Calculated properties

reaction Mo(N(CH3)2)4(g) + 2 CH3CH(CH3)OH(g) → Mo(s) + 2 CH3C(CH3)O(g) + 4 HN(CH3)2(g) by ωB97M-V with measured sublimation enthalpies (remark: this method missed its lab check) => ΔH_rxn(298 K) -1.22 eV